Simulation summary

GaSiO3 (P-31m) was studied in r2SCAN+rVV10, where its electron effective mass m* equals 0.43 m_0. PdNb8Ti7C16 (P-1, triclinic) was studied in r²SCAN, where its total magnetic moment per atom equals 0.0 μ_B/atom. Within the study of doping limits (r2SCAN, against HSE06's band edges), In2Ag2TeS3 (C2, monoclinic) is found to have an n-type doping limit below the conduction band minimum of -0.10 eV and a p-type doping limit above the VBM of 0.28 eV. BiYBa2O6 (C2/m, monoclinic) was studied in r²SCAN, where its formation energy from the elements equals -2.7 eV/atom.